organosilicate glass (SiCOH) with CH2 as a quarter of its bridges (modelled as Si32C16O48H32), reaction Si-C + H2O → Si-OH + H-C of one molecule with one Si-C bond, at one 1.87 Å bond picked as typical, with the attacked Si bonded to 2 O and 2 C, and the leaving C to 2 H and 2 Si at angles of 108°, 108° and 120° to the bond by PBE0-D3(BJ) on r2SCAN+rVV10 geometries (remark: the same calculation in r2SCAN+rVV10 missed its lab check on reaction energies; the glass is a bond-switching model) → ΔrE relative to the infinitely separated molecule and glass, negative if exoergic -0.15 eV
dehydrated surface of amorphous SiO2 bearing strained, exposed Si centers and 1.4 free OH groups per square nanometer, reaction O-H* + Ge2H6 → O-GeH2(GeH3)* + H2, 1.45 nm² cell by ωB97M-V//r2SCAN+rVV10 (remark: not checked against measurements; one patch of a glass that a learned potential made; the slab has a lower form) → reaction energy with the products still adsorbed, referenced to the separated reactants -0.58 eV, reaction energy including product desorption, relative to the separated reactants -0.51 eV, energy cost of desorbing the volatile by-product 0.07 eV
bare Ru(0001), reaction HfCl4 → HfCl4* (between the inhibitors) at a full inhibitor layer of pivalic acid (bound by tBuCOOH → C5H9O2* + ½ H2; 3.8 per nm²), less one molecule per cell,, 1.57 nm² cell by r2SCAN+rVV10 (remark: not checked against measurements; other bonds change too; the inhibitors move aside, over an unknown barrier) → reaction energy with the products still adsorbed, referenced to the separated reactants -2.90 eV
the reaction Mo(PhEt)* → Mo(cyclo[C(CHCH3)CHCHCHCHCH])* + H* on Mo(321), PhEt: ethylbenzene by RPBE//rev-vdW-DF2 (remark: this method puts whole depositions too far uphill) → energy change of the surface reaction, each species adsorbed on its own -0.88 eV
dissociation of adsorbed CH2N into adsorbed CH2 and adsorbed N on the N/Ti-terminated (100) surface of TiN by RPBE//rev-vdW-DF2 (remark: not checked against measurements) → energy change of the surface reaction, each species adsorbed on its own 2.34 eV
H-saturated Si(100)-(2×1) dimer surface, one H per dimer atom, reaction Si-H* + B2H6 → Si-B2H5* + H2 (ligand exchange on a hydrogen-ended surface), 1.18 nm² cell by ωB97M-V//r2SCAN+rVV10 (remark: not checked against measurements; other bonds change too) → E_rxn (separated products vs. separated reactants) 0.03 eV, reaction energy excluding product desorption (separated reactants to adsorbed products) -0.02 eV, energy needed to release the adsorbed product into the gas phase 0.05 eV
the reaction Al(CH3CH(CH2)CH3)3F* → Al(CH3CH(CH2)CH3)3* + F* on Al-terminated Al3Ta(110) by r2SCAN+rVV10//rev-vdW-DF2 (remark: this method puts whole depositions too far uphill) → energy change of the surface reaction, each species adsorbed on its own 0.58 eV
the reaction ring-C6* → chain-C6* on Al/Co-terminated CoAl(110), chain-C6: a chain of bare carbon atoms, ring-C6: a ring of bare carbon atoms by optB88-vdW//rev-vdW-DF2 (remark: not checked against measurements) → energy change of the surface reaction, each species adsorbed on its own -1.83 eV
decomposition step of surface-bound cyclic CH2CH2CH2CHCH to cyclic CH2CH2CHCHCH plus adsorbed H on Co(0001) by rev-vdW-DF2 (remark: not checked against measurements) → energy change of the surface reaction, each species adsorbed on its own -0.08 eV
a-Si3N4 slab terminated by NH2 (4.3 nm⁻²) and NH (4.3 nm⁻²), reaction [C2H3O2]* + MoO2Cl2 → Cl* + [C2H3O2]MoO2Cl at a full inhibitor layer of acetic acid (bound by AcOH + NH2* → C2H3O2* + NH3; 4.3 per nm²), 1.16 nm² cell by HSE06-D3(BJ)//r2SCAN+rVV10 (remark: not checked against measurements; its edge-sharing tetrahedra may be unusually reactive; one patch of a glass that a learned potential made; the slab has a lower form) → reaction energy including product desorption, relative to the separated reactants 0.42 eV
clean Cu(111) surface, reaction [CH3O3S]* + HfCp(NMe2)3 → NMe2* + [CH3O3S]Hf(C5H5)(NMe2)2* (HfCp(NMe2)3 = (cyclopentadienyl)tris(dimethylamido)hafnium) at a full inhibitor layer of methanesulfonic acid (bound by MeSO3H → CH3SO3* + ½ H2; 5.4 per nm²), less one molecule per cell,, 1.48 nm² cell by r2SCAN+rVV10 (remark: not checked against measurements; the reference layer relaxed to a lower form) → reaction energy with the products still adsorbed, referenced to the separated reactants -0.63 eV
reaction W((CH3)3CN)2(N(CH3)2)2* → W((CH3)3CN)2(N(CH3)2)* + N(CH3)2* on W(110) by r2SCAN+rVV10//rev-vdW-DF2 (remark: this method puts whole depositions too far uphill) → energy change of the surface reaction, each species adsorbed on its own -1.11 eV
C–H scission of CpH* to (Cp)* and H* over the RhAl(110) facet terminated by aluminum and rhodium by r2SCAN+rVV10//rev-vdW-DF2 (remark: not checked against measurements) → energy change of the surface reaction, each species adsorbed on its own 0.06 eV
surface reaction Ta(CH3OH)(CH3O)(NH)* → Ta(CH3O)(NH)* + CH3OH* on the N termination of ε-phase TaN(10-11) by optB88-vdW//rev-vdW-DF2 (remark: this method puts whole depositions too far uphill) → energy change of the surface reaction, each species adsorbed on its own -0.35 eV
dissociation of adsorbed CHCF2 into adsorbed CCF2 and H on Ir(111) by r2SCAN+rVV10//rev-vdW-DF2 (remark: not checked against measurements) → energy change of the surface reaction, each species adsorbed on its own -0.29 eV
amorphous Al2O3 with 7.2×10¹⁴ OH/cm², reaction MeSO3H → O3SMe* + H* (by O-H scission; MeSO3H = methanesulfonic acid), 1.11 nm² cell by rev-vdW-DF2//r2SCAN+rVV10 (remark: not checked against measurements; one patch of a glass that a learned potential made; the slab has a lower form) → reaction energy with the products still adsorbed, referenced to the separated reactants -1.49 eV
CH3C(CH)CH(ads) → CH2C(CH)CH(ads) + H(ads) on hexagonal MoSi2(10-11) (Si termination) by RPBE//rev-vdW-DF2 (remark: not checked against measurements) → energy change of the surface reaction, each species adsorbed on its own 0.41 eV
the reaction Ni(iPr-amd)* + H* → Ni* + HiPr-amd* on Ni/Si-terminated NiSi(111), HiPr-amd: N,N'-diisopropylacetamidine, iPr-amd: N,N'-diisopropylacetamidinate by rev-vdW-DF2 (remark: this method puts whole depositions too far uphill) → energy change of the surface reaction, each species adsorbed on its own 0.31 eV
*Al(C2H5)F2 → *AlF2 + *C2H5 on the Al-terminated (110) facet of Al3Ti by r2SCAN+rVV10//rev-vdW-DF2 (remark: this method puts whole depositions too far uphill) → energy change of the surface reaction, each species adsorbed on its own 0.62 eV
reaction AlH(MeCp)* → Al(MeCp)* + H* on Al/Sc-terminated Al3Sc(111) by optB88-vdW//rev-vdW-DF2 (remark: this method puts whole depositions too far uphill) → energy change of the surface reaction, each species adsorbed on its own -0.09 eV
reaction Ti(CH3)2Cp2* → Ti(CH3)Cp2* + CH3* on Si-terminated C54-TiSi2(111) by r2SCAN+rVV10//rev-vdW-DF2 (remark: this method puts whole depositions too far uphill) → energy change of the surface reaction, each species adsorbed on its own -0.86 eV
H atom transfer from adsorbed CH3C(CH)CH2 to the Al-terminated RuAl(100) surface, leaving CH3C(C)CH2* by rev-vdW-DF2 (remark: not checked against measurements) → energy change of the surface reaction, each species adsorbed on its own 0.49 eV
formation of 2 nitrogen adatoms from adsorbed N2 on silicon-terminated PtSi(011) in the b < a < c cell setting by optB88-vdW//rev-vdW-DF2 (remark: not checked against measurements; the surface itself rearranges) → energy change of the surface reaction, each species adsorbed on its own 1.36 eV
BOC(CH3)(CHC(CH3)(O))_ad → acac_ad + B_ad on nickel (111), acac: acetylacetonate by r2SCAN+rVV10//rev-vdW-DF2 (remark: not checked against measurements) → energy change of the surface reaction, each species adsorbed on its own 0.79 eV